Simulation summary

Task: estimate the HISS result for Hf_Zr in intermetallic Mg₃Zr₂ (space group R-3m) (1 in 14).
Answer: electronic DOS in a window of about ±0.4 eV centered on the Fermi energy 0.481 states/eV per atom